Computed values

HSE06 hybrid DFT predicts that orthorhombic CsRbSe3 (space group Cmc2_1, orthorhombic) has a calculated E_gap of 1.71 eV.